Computed values

DFT (r2SCAN) predicts that Mn2Fe3Co3 (R-3m, rhombohedral) has a density of states within about 0.2 eV of the Fermi level of 0.613 states/eV per atom, a spin polarisation near the Fermi level of -46.95 % and a largest spin moment on one atom of 3.395 μB.

hybrid DFT (HSE06) gives FePtAl2 (P4/mmm) a calculated band gap of 0.0 eV.

HISS gives ordered Hf0.5Ti0.5Au (C2/m, monoclinic) (+2.4% uniaxial strain along [100]) a calculated band gap of 0.0 eV.

MS-B86bl gives Hf2TiSiO8 (P2/m, monoclinic) (at 6 GPa) a volume of 11 Å³/atom.